Calculated properties

Formula & Symmetry & Functional & Remark & Result & lab value \\
\hline
wurtzite beryllium telluride & - & PET-MAD-S 1.6+D3(BJ) (machine-learned potential) & - & Hill shear modulus 37.16 GPa; polycrystalline Young's modulus (Hill) 91.55 GPa; C11 111.8 GPa; C12 35.02 GPa; C13 22.31 GPa; C33 128.8 GPa & - \\
hexagonal diamond elemental tin & P63/mmc & PBEsol & doubtful & theoretical density 5.659 g/cm^3 & Sn (white, I41/amd): density 7298 kg/m³, or 7.298 g/cm³ (293 K) \\